Calculated properties

We ran r2SCAN meta-GGA on V3InC2 (P63/mmc) and found that its volume is 11.8 Å³ per atom.